{"compound": "Cu2LuO4", "space_group": "C2/c, #15", "method": "r2SCAN+U", "net moment [μB/atom]": 0.00}
{"compound": "ordered ZnSnSb1.5As0.5", "space_group": "C2, #5", "method": "r2SCAN+rVV10", "shear modulus [GPa]": 29, "Young's modulus [GPa]": 73}